Compound, Space group, Functional, Result
Hf6AlN, R-3, r2SCAN meta-GGA, volume 19.1 Å³ per atom
Ag2MgSiSe4, "I-42m, no. 121", r2SCAN meta-GGA, density 4.82 g/cm³; energy above competing phases 39 meV/atom; cohesive energy 3.38 eV/atom
K3BN2, P21/c, r2SCAN meta-GGA, bulk modulus 34 GPa
CaIn2Te4, "I-4, no. 82", r2SCAN+rVV10, calculated band gap 1.82 eV